Computed values

- Ti(SO4)2 [R3]: r2SCAN meta-GGA minimum S–O interatomic distance 1.41 angstrom, minimum Ti–O interatomic distance 1.91 angstrom
- Hf₅Sc₅Si₆ [Amm2, #38]: r2SCAN meta-GGA minimum Sc–Si interatomic distance 2.70 angstrom, minimum Hf–Si interatomic distance 2.71 angstrom
- SnCuTl₂Cl₆ [Fm-3m, #225]: r2SCAN+rVV10 minimum Cu–Cl interatomic distance 2.42 angstrom, minimum Sn–Cl interatomic distance 2.62 angstrom, minimum Tl–Cl interatomic distance 3.56 angstrom
- GaZn₂Ag₅Mg [Cmc2₁, #36]: r2SCAN meta-GGA minimum Ag–Ga interatomic distance 2.64 angstrom, minimum Mg–Ag interatomic distance 2.74 angstrom, minimum Ag–Zn interatomic distance 2.77 angstrom
- T2-phase Ta₅GeB₂: r2SCAN meta-GGA shortest B–B distance 2.11 angstrom, minimum Ta–B interatomic distance 2.41 angstrom, minimum Ta–Ge interatomic distance 2.67 angstrom
- NaHgPbAs [F-43m]: r2SCAN+rVV10 minimum Hg–Pb interatomic distance 3.19 angstrom, minimum Na–As interatomic distance 3.19 angstrom
- In₅Co₂La₄ [P2/m, #10]: r2SCAN meta-GGA shortest Co–Co distance 2.41 angstrom, minimum La–Co interatomic distance 3.00 angstrom, shortest In–In distance 3.02 angstrom
- C₁₄H₃₀O₂₂S₂Zn [P-1, #2]: r2SCAN+rVV10 minimum H–O interatomic distance 0.97 angstrom, minimum H–C interatomic distance 1.08 angstrom, minimum C–O interatomic distance 1.24 angstrom, shortest C–C distance 1.38 angstrom, minimum O–S interatomic distance 1.45 angstrom, minimum Zn–O interatomic distance 2.06 angstrom